Computed values

Ga$_2$BeO$_4$ (space group No. 62) by r²SCAN → bulk modulus 117 GPa